crystal; case; method; remark; result
carbon solute at the Σ7 CSL symmetric tilt boundary (321)[-111] in fcc iridium; areal solute density 1/0.83 nm⁻²; RPBE; the same calculation in r2SCAN missed its lab check; min E_seg vs. interstitial solute in bulk Ir (E_seg < 0: segregation favored) -1.28 eV
N at the coincidence interface of Ir(111) with TiN(001); one solute atom per 1.02 nm², matched at 16:11 surface cells, rotated by 4.3°, TiN strained by 3.6% and 0.3%; r2SCAN; "not checked against measurements; an idealized interface, with no sites tried inside the TiN"; min E_seg vs. interstitial solute in bulk Ir (E_seg < 0: segregation favored) -1.98 eV
B at the Ir/TaN coincidence phase boundary, (111) plane of Ir against the Ta-terminated (0001) plane of WC-type TaN; A = 1.02 nm² per solute, coincidence lattice of 16:13 surface meshes, azimuthal rotation 13.9°, TaN strained by 2.7% and 2.7%; PBEsol; "not checked against measurements; an idealized interface, with no sites tried inside the TaN"; min E_seg vs. interstitial solute in bulk Ir (E_seg < 0: segregation favored) -1.04 eV
interfacial H at coincident Ir(111)/Ti(0001); lowest-energy interstice, 1 solute/1.02 nm², 16:13 surface cells, 13.9° twist, 2.7% and 2.7% strain in Ti; r2SCAN; "not checked against measurements; an idealized interface, with no sites tried inside the Ti; the interface's composition is only metastable; a lower structure may exist"; solute binding energy relative to an interstitial site in bulk Ir, negative if bound -1.90 eV
C at the Ir(111)/β-Si3N4(0001) coincidence interface; most stable interstitial site, one solute atom per 1.60 nm², matched at 25:3 surface cells, rotated by 30°, Si3N4 strained by 3.2% and 3.2%; r2SCAN; "not checked against measurements; an idealized interface, with no sites tried inside the Si3N4"; solute binding energy relative to an interstitial site in bulk Ir, negative if bound -2.72 eV